{"formula": "SrSiH", "sg": "Cmcm", "xc": "r2SCAN", "net magnetic moment μ [μB/atom]": 0.00}
{"formula": "LaBiSe (lanthanum bismuth selenide)", "sg": "#139", "xc": "r2SCAN", "net magnetic moment μ [μB/atom]": 0.00}
{"formula": "PbNbS2 (lead niobium sulfide)", "sg": "#194", "xc": "r2SCAN+rVV10", "net magnetic moment μ [μB/atom]": 0.00}
{"formula": "Y2Se", "sg": "P-3m1", "xc": "r2SCAN", "net magnetic moment μ [μB/atom]": 0.00}
{"formula": "LiBeN (lithium beryllium nitride)", "sg": "#14", "xc": "r2SCAN+rVV10", "net magnetic moment μ [μB/atom]": 0.00}
{"formula": "InTaS2 (indium tantalum sulfide)", "sg": "#187", "xc": "rev-vdW-DF2", "net magnetic moment μ [μB/atom]": 0.00}
{"formula": "Ba3SnO (barium tin oxide)", "sg": "#74", "xc": "HSE06", "net magnetic moment μ [μB/atom]": 0.00}
{"formula": "ErPO4", "sg": "#63", "xc": "r2SCAN", "remark": "4f moments left out", "net magnetic moment μ [μB/atom]": 0.00}
{"formula": "Li2ThBr6", "sg": "P-31m", "xc": "r2SCAN+rVV10", "net magnetic moment μ [μB/atom]": 0.00}
{"formula": "intermetallic LuZrTc4", "sg": "#186", "xc": "r2SCAN", "net magnetic moment μ [μB/atom]": 0.00}
{"formula": "MoO3·H2O", "sg": "#9", "xc": "r2SCAN+rVV10", "net magnetic moment μ [μB/atom]": 0.00}
{"formula": "intermetallic YbSc2", "sg": "#139", "xc": "r2SCAN", "net magnetic moment μ [μB/atom]": 0.14}
{"formula": "La3MgO (lanthanum magnesium oxide)", "sg": "#221", "xc": "r2SCAN", "net magnetic moment μ [μB/atom]": 0.00}
{"formula": "Li4CdAs2", "sg": "Pmm2", "xc": "r2SCAN+rVV10", "net magnetic moment μ [μB/atom]": 0.00}
{"formula": "Nb3P2Se5", "sg": "#107", "xc": "r2SCAN", "net magnetic moment μ [μB/atom]": 0.00}
{"formula": "La2SiTe", "sg": "R-3m", "xc": "r2SCAN+rVV10", "net magnetic moment μ [μB/atom]": 0.00}
{"formula": "Tl2InI3 (thallium indium iodide)", "sg": "#65", "xc": "r2SCAN+rVV10", "net magnetic moment μ [μB/atom]": 0.00}
{"formula": "ordered TlI1.5Br0.5", "sg": "#12", "xc": "r2SCAN+rVV10", "net magnetic moment μ [μB/atom]": 0.00}
{"formula": "NbC2O4", "sg": "Cm", "xc": "r2SCAN+rVV10", "net magnetic moment μ [μB/atom]": 0.00}
{"formula": "CsMnCrBr6", "sg": "R3", "xc": "r2SCAN+U+rVV10", "net magnetic moment μ [μB/atom]": 0.89}
{"formula": "LiBi(CO3)2", "sg": "#148", "xc": "r2SCAN", "net magnetic moment μ [μB/atom]": 0.00}
{"formula": "Mg2SiO4", "sg": "#227", "xc": "HSE06", "net magnetic moment μ [μB/atom]": 0.00}
{"formula": "Na3NbO4", "sg": "I-43m", "xc": "r2SCAN", "net magnetic moment μ [μB/atom]": 0.00}
{"formula": "NaMgN (sodium magnesium nitride)", "sg": "#62", "xc": "r2SCAN", "net magnetic moment μ [μB/atom]": 0.00}